DFT results

At the SevenNet-l3i5 (machine-learned potential) level, Hf2KLaO6 (space group Pmm2) shows a lowest zone-center optical phonon frequency (negative if imaginary) of 42.93 1/cm.
At the DFT (PBEsol) level, cubic PSn ([001] axis strained uniaxially by +4.5%) shows a lowest zone-center optical phonon frequency (negative if imaginary) of -108.6 1/cm.